Calculated properties

formula & space group & case & theory & result \\
\hline
KCuH₃ & I4/mcm & +2.4% uniaxial strain along [110], other dimensions held & PET-OMat-S+D3(BJ) (machine-learned potential) & energy relative to the unstrained cell 0.816 meV/atom; uniaxial stress, positive in tension 0.950 GPa \\
GeSiC2 & P3m1 & +1% biaxial strain in the (0001) plane & DFT (PBEsol) & energy relative to the unstrained cell 3.524 meV/atom; mean in-plane stress, positive in tension 5.210 GPa \\
ferroelectric NaNO₂ & - & +0.8% uniaxial strain along [010] & DFT (PBEsol) & energy relative to the unstrained cell 0.091 meV/atom; uniaxial stress, positive in tension 0.416 GPa \\
Zn₂GeSiN₄ & P2₁ & -3% uniaxial strain along [100] & DFT (PBE) & energy relative to the unstrained cell 8.789 meV/atom; uniaxial stress, positive in tension -8.226 GPa \\